When orthorhombic Rb2Pd3S4 [Fddd] is calculated with r2SCAN, the bulk modulus K is 26 GPa.

When tetragonal Sc5CoRh4 [P4/mmm] is calculated with r2SCAN, the bulk modulus K is 139 GPa.

When monoclinic Cu6Zn5Ge [P2/m] is calculated with r2SCAN, the bulk modulus K is 130 GPa.

When cubic LiMgPtSn [F-43m] is calculated with r2SCAN, the bulk modulus K is 99 GPa.